With r2SCAN, we obtain for La₂BiO₂ (Cmme, no. 67) a formation energy of -2.94 eV atom⁻¹.
Calculations on Hf₂V₂WO₁₂ (Pbcn, no. 60) with r2SCAN yield a theoretical density of 4.67 g/cm³, an energy relative to the most stable decomposition products of 5 meV/atom and a crystal binding energy relative to isolated atoms of 6.70 eV atom⁻¹.
With r²SCAN+rVV10, we obtain for Ti₄Ge₄Sb₃Te (P4/nmm, no. 129) a bulk modulus of 74 GPa.
Calculations on a (311) slab of Ba₂BiScO₆ (Fm3̄m, no. 225) with r2SCAN yield an E_surf of 1.06 J/m^2.
With r2SCAN, we obtain for Ba₂Sr₂Zr₃O₈Se₂ (I4/mmm, no. 139) a theoretical density of 5.72 g/cm³, an energy relative to the most stable decomposition products of 62 meV/atom and a crystal binding energy relative to isolated atoms of 6.36 eV atom⁻¹.
With r2SCAN, we obtain for Ta₂CrFeC₃ (Cm, no. 8) a site magnetic moment (max.) of 2.36 μ_B, a magnetisation μ_0M of 0.00 T, an absolute spin polarisation at the Fermi level of 0.00 % and an energy by which FM order is favored over the best competing order of -79 meV per magnetic atom.
Calculations on Ba3NTe (Cmcm) with r2SCAN yield a net magnetization of 0.00 Bohr magnetons per atom.
With r2SCAN, we obtain for InTaO₃ (C2/c, no. 15) (nonmagnetic calculation) a formation energy of -2.44 eV atom⁻¹.